Calculations on tetragonal Ir2 Sc1 Si2 (space group #139) with DFT (r2SCAN) yield a volume of 15.6 A^3/atom.
With isotropic Eliashberg theory in r2SCAN, we obtain for BaCd (space group Pm-3m) a r2SCAN superconducting transition temperature from isotropic Eliashberg theory of 0.3 K.